thermal ALD of Rh on Rh(111) using CpRh(butadiene) followed by H2O (doses: 10 Pa for 2 s then 100 Pa for 10 s, with 5 s purges) was studied in a mean-field microkinetic model on rev-vdW-DF2 (worse than guessing on published processes) (remark: this model missed its lab check; the precursor already loosens a ligand as it lands; the model has no sink for the precursor's carbon, so any that stays limits growth; no growth of Rh, with solid C favoured; that may be false, as this functional puts deposition too far uphill; not yet steady), where its net areal density of Rh atoms added per cycle at 300 °C equals 0.00 atoms/nm².